We ran TASK on interstitial H near the interface of pseudomorphic Si on Si0.75Ge0.25(001) (2.7 Å into the Si₀.₇₅Ge₀.₂₅ from interface 1, 2 Si neighbours at charge +1, 1 Si at charge -1) (remark: one site in one model; shallow levels aren't counted) and found that its stable charge with the Fermi level at the VBM of Si0.75Ge0.25 is 1 e and its stable charge with the Fermi level at the CBM of Si0.75Ge0.25 is -1 e.
We ran HISS on a Si vacancy with added H near the interface of SiO2 on Si0.75Ge0.25(001) strained to Si (0.9 Å into the Si0.75Ge0.25 from interface 1) (remark: one site in one model; shallow levels aren't counted; the passivant doesn't stay bonded at the defect; the defect moves or rebonds away from this site; includes a wider rearrangement of the stack) and found that its stable charge with the Fermi level at the VBM of Si0.75Ge0.25 is 1 e and its stable charge with the Fermi level at the CBM of Si0.75Ge0.25 is -1 e.